DFT results

| compound | space group | theory | energy relative to the composition-weighted average of LaAlSe2 and LaAlS2 in their Pm forms [meV/atom] |
|---|---|---|---|
| LaAlSeS | Pm | BEEF-vdW | 32.83 |